| compound | symmetry | case | method | remark | result |
|---|---|---|---|---|---|
| Ba3Hf3Sb2P4 | P-1, #2 | - | DFT (r2SCAN) | - | formation energy -1.2 eV/atom |
| PtAl | P3m1 | - | DFT (LDA) | - | density of states within about 0.2 eV of the Fermi level 0.386 states/eV per atom |
| NiTe | R-3m, #166 | [1-100] axis strained uniaxially by -1% | r2SCAN+D3(BJ) | - | density of states within about 0.2 eV of the Fermi level 0.653 states/eV per atom; mean Fermi velocity 5.190 10⁵ m/s; energy relative to the unstrained cell 0.495 meV/atom; uniaxial stress, positive in tension -0.792 GPa |
| RhAsTe | P213 | - | DFT-PBEsol | - | lowest optical phonon at the zone centre (negative if imaginary) 98.80 cm⁻¹; birefringence (extraordinary less ordinary index) 0.000 |
| VRh2Pt | Ama2 | - | DFT-PBEsol | without LO-TO splitting | highest zone-center phonon 254 cm-1 |
| Sr2MnTeO6 | I4/m, #87 | - | hybrid DFT (HSE06) | not the ground state | volume 13 Å³/atom |
| Pt8Cu | I4/mmm, #139 | - | DFT-PBEsol | - | formation energy 0.0 eV/atom |
| FeF4 | Cmmm, #65 | [100] axis strained uniaxially by -0.75% | LC-ωPBE | not the ground state | magnetic moment 0.0 μB/atom |